crystal & symmetry & case & method & result \\
\hline
Pd-Ni compound PdNi2 & Immm, No. 71 & -0.75% uniaxial strain along [001] & WC & calculated Eg 0.00 eV \\
magnesium mercury zinc telluride (MgHgZnTe3) & Imm2, No. 44 & +2% uniaxial strain along [010] & PBEsol+U & conduction-band effective mass 0.07 m₀ \\